1. HfZrO₄ (space group Pc, monoclinic), O–Si defect pair (Oᵢ–Si_Hf), polar orthorhombic phase, Hf and Zr in alternate (001) planes, charge +1, spin 1/2, about C1 symmetry, nucleus: Hf with 7 O at 2.02 to 2.28 Å, 3.1 Å from the atom with the most spin: DD-PBE0 on HSE06 geometries (remark: this charge is never the stable one) net spin on the atom (in its Voronoi cell) 0.009 electrons
2. diamond cubic Si (space group Fd-3m, cubic), Ni–Sn defect pair (Niᵢ–Sn_Si), charge +1, spin 1/2, about Cs symmetry, nucleus: Si with 4 Si at 2.34 to 2.36 Å, 4.57 Å from the atom with the most spin, mean of 2 alike: r2SCAN on HSE06 geometries (remark: sensitive to the k-mesh) net spin on the atom (in its Voronoi cell) 0.019 electrons
3. 3C-SiC (space group F-43m, cubic), B–B defect pair (B_Si–B_C), 3C polytype, charge -1, spin 1/2, about C3v symmetry, nucleus: C with 1 B at 1.70 Å and 3 Si at 1.89 to 1.90 Å, 2.93 Å from the atom with the most spin, mean of 3 alike: r2SCAN on HSE06 geometries net spin on the atom (in its Voronoi cell) 0.044 electrons
4. HfO₂ (space group Pca2₁, orthorhombic), Y dopant on a Hf site (Y_Hf), charge 0, spin 1/2, about C1 symmetry, nucleus: Hf with 7 O at 2.03 to 2.25 Å, 2.25 Å from the atom with the most spin: DD-PBE0 on HSE06 geometries (remark: a lower, rearranged state exists; the defect's images may have set the spin's place; the electron may be partly the host's own) net spin on the atom (in its Voronoi cell) -0.004 electrons
5. monoclinic ZrO₂ (space group P2₁/c, monoclinic), Co dopant on a Zr site (Co_Zr), charge +2, spin 5/2, about C1 symmetry, nucleus: Zr with 7 O at 2.02 to 2.28 Å, 3.93 Å from the atom with the most spin: HSE (remark: a lower, rearranged state exists; the ground state is unsure) net spin on the atom (in its Voronoi cell) -0.021 electrons, net s spin on the atom (in its PAW sphere) -0.004 electrons, net p spin on the atom (in its PAW sphere) -0.001 electrons, net d spin on the atom (in its PAW sphere) -0.016 electrons
6. diamond-cubic Ge, Ag at a substitutional site (Ag_Ge), at the measured lattice, charge -2, spin 1/2, about Cs symmetry, nucleus: Ge with 4 Ge at 2.45 to 2.46 Å, 4.01 Å from the atom with the most spin, mean of 2 alike: HSE (remark: probably depends on the cell's size; sensitive to the k-mesh) net spin on the atom (in its Voronoi cell) 0.033 electrons, net s spin on the atom (in its PAW sphere) 0.003 electrons, net p spin on the atom (in its PAW sphere) 0.018 electrons, net d spin on the atom (in its PAW sphere) 0.001 electrons